Pd3Ni7 (C2/m), (110) surface, 10.4 Å film; DFT-HSE06; density of states within about 0.2 eV of the Fermi level 0.275 states/eV per atom; spin polarisation near the Fermi level -21.34 %; largest spin moment on one atom 1.248 μB
TaPt (P4/nmm), (110) surface, 11.8 Å film; DFT-r2SCAN; density of states within about 0.2 eV of the Fermi level 0.592 states/eV per atom
Ca3RhGa3Ge2 (P-62m), (10-10) surface, 17.8 Å film; DFT-HSE06; density of states within about 0.2 eV of the Fermi level 0.482 states/eV per atom
(110)-oriented Al2CuAg3 surface (No. 99), thickness t = 8.6 Å; DFT-r2SCAN; density of states within about 0.2 eV of the Fermi level 0.294 states/eV per atom
Ti2VO6 (Pnnm), (100) surface, 9.3 Å film; DFT-PBEsol; density of states within about 0.2 eV of the Fermi level 0.431 states/eV per atom; spin polarisation near the Fermi level 80.59 %; largest spin moment on one atom 0.950 μB
(100)-oriented AlW surface (No. 129), thickness t = 13.0 Å; DFT-HSE06; density of states within about 0.2 eV of the Fermi level 0.398 states/eV per atom
NbTa2Hf2C5 (No. 139); HISS; density of states within about 0.2 eV of the Fermi level 0.234 states/eV per atom
Ru2NiAl2 (I4mm); DFT-PBEsol; density of states within about 0.2 eV of the Fermi level 1.093 states/eV per atom; shear modulus (Hill average) 99.23 GPa; Young's modulus (Hill average) 258.4 GPa; elastic constant C11 300.1 GPa; elastic constant C12 170.9 GPa; elastic constant C13 178.8 GPa
(110)-oriented Cu4Mo surface (No. 139), thickness t = 3.6 Å; DFT-PBEsol; density of states within about 0.2 eV of the Fermi level 0.376 states/eV per atom
CuPtW (No. 129); DFT (LDA); density of states within about 0.2 eV of the Fermi level 0.429 states/eV per atom
SbSe (No. 12), 2D slab, 1 monolayer; DFT (LDA); density of states within about 0.2 eV of the Fermi level 0.051 states/eV per atom
CuLuSi (No. 194); r²SCAN+SOC; density of states within about 0.2 eV of the Fermi level 0.338 states/eV per atom
(001)-oriented Rb surface (No. 139), thickness t = 21.3 Å; LDA+SOC; density of states within about 0.2 eV of the Fermi level 1.013 states/eV per atom
Cu3Ni2Pt (No. 187); HISS; density of states within about 0.2 eV of the Fermi level 0.400 states/eV per atom
AgCuAu2Sn2 (Cmme), (010) surface, 6.6 Å film; DFT-PBEsol (remark: doubtful); density of states within about 0.2 eV of the Fermi level 0.317 states/eV per atom
(100)-oriented BiMoTi4 surface (No. 12), thickness t = 14.3 Å; HSEsol; density of states within about 0.2 eV of the Fermi level 0.568 states/eV per atom
(110)-oriented ordered Ba0.8Sr0.2Zn surface (No. 123), thickness t = 8.4 Å; DFT-HSE06; density of states within about 0.2 eV of the Fermi level 0.752 states/eV per atom
CoNi3Cu2 (P4mm), (110) surface, 7.0 Å film; DFT-HSE06; density of states within about 0.2 eV of the Fermi level 0.221 states/eV per atom
Pd5Hf3 (No. 123); DFT-HSE06; density of states within about 0.2 eV of the Fermi level 0.358 states/eV per atom
AlPd4YMg2 (No. 166); rMS-RPBEl; density of states within about 0.2 eV of the Fermi level 0.404 states/eV per atom
VPt (P4/mmm), (101) surface, 19.8 Å film; DFT (LDA); density of states within about 0.2 eV of the Fermi level 0.889 states/eV per atom
(101)-oriented Cu2SiSe4 surface (No. 121), thickness t = 9.5 Å; WC; density of states within about 0.2 eV of the Fermi level 0.741 states/eV per atom
Zn2CuY3 (No. 123); r²SCAN+D3(BJ)-ATM; density of states within about 0.2 eV of the Fermi level 0.757 states/eV per atom
AlAu2Sr2 (No. 43); DFT (LDA); density of states within about 0.2 eV of the Fermi level 0.630 states/eV per atom
(001)-oriented Ni3Pt2Fe2 surface (No. 139), thickness t = 12.4 Å; DFT-r2SCAN; density of states within about 0.2 eV of the Fermi level 0.938 states/eV per atom; spin polarisation near the Fermi level -63.89 %; largest spin moment on one atom 3.171 μB
AlIrFeNb (No. 216); optPBE-vdW; density of states within about 0.2 eV of the Fermi level 0.497 states/eV per atom; mean Fermi velocity 2.774 10⁵ m/s; spin polarisation near the Fermi level 88.35 %; largest spin moment on one atom 1.084 μB
PtSbAs (P21/c), (001) surface, 12.5 Å film; DFT-r2SCAN; density of states within about 0.2 eV of the Fermi level 0.230 states/eV per atom
(101)-oriented MnNb2Ta2 surface (No. 139), thickness t = 12.4 Å; vdW-DF-cx; density of states within about 0.2 eV of the Fermi level 0.938 states/eV per atom
(101)-oriented Sc2MgGe2 surface (No. 127), thickness t = 12.0 Å; DFT-r2SCAN; density of states within about 0.2 eV of the Fermi level 0.420 states/eV per atom
(11-20)-oriented WCrCN surface (No. 156), thickness t = 4.2 Å; DFT-r2SCAN; density of states within about 0.2 eV of the Fermi level 0.558 states/eV per atom; spin polarisation near the Fermi level -9.17 %; largest spin moment on one atom 1.557 μB
AuCaSb (No. 186); DFT-HSE06; density of states within about 0.2 eV of the Fermi level 0.010 states/eV per atom
ZrCuSi (Pnma), (001) surface, 14.4 Å film; vdW-DF3-opt2; density of states within about 0.2 eV of the Fermi level 0.673 states/eV per atom